Crystal	Space group	Functional	Result
Zn2FeWO6	P1	r2SCAN+U	mean Bader basin volume (Zn) 9.5 Å³; mean Bader basin volume (Fe) 9.4 Å³; mean Bader basin volume (W) 8.6 Å³; mean Bader basin volume (O) 12.0 Å³
C12H12BN8O4PbRe	P-1	r2SCAN+rVV10	mean Bader basin volume (Pb) 24.2 Å³; mean Bader basin volume (Re) 11.8 Å³; mean Bader basin volume (B) 1.4 Å³; mean Bader basin volume (C) 10.3 Å³; mean Bader basin volume (O) 18.2 Å³; mean Bader basin volume (N) 13.0 Å³